Simulation summary

cubic CoSi2 in Fm-3m, decohesion at a (111) layer of nitrogen atoms substituting for silicon, fluorite prototype, 2.05 N/nm² or 1 per 4 primitive cells in the plane, uncharged cell, cleavage between planes with d = 1.53 Å, Si outermost on both fracture surfaces; r2SCAN+rVV10 on r2SCAN geometries (remark: not checked against measurements; r2SCAN probably overstates the clean faces' magnetism); segregation energy per N atom from the bulk to the relaxed fracture surface (negative for an embrittler) -1.84 eV; relative shift of the relaxed separation work from the pure-crystal value -15.7 %; relaxed W_sep (total for the two surfaces) 3.24 J/m²